r²SCAN on HSE06 geometries predicts that chlorine at the carbon position neighboring boron at the carbon position (Cl(C)–B(C)) in 4H-silicon carbide (P6_3mc) (4H polytype, charge +1, spin 1/2, on the hexagonal site of C and the quasi-cubic site of C, about Cs symmetry, nucleus: Si with 3 C at 1.83 to 1.84 Å, 1 Cl at 2.49 Å and 3 Si at 2.61 to 2.62 Å, with the most spin) (remark: the isotropic part lacks core polarization) has an A_iso(²⁹Si) of -183 MHz and a ²⁹Si anisotropic hyperfine parameter b (with A∥ = a + 2b) of -47.0 MHz.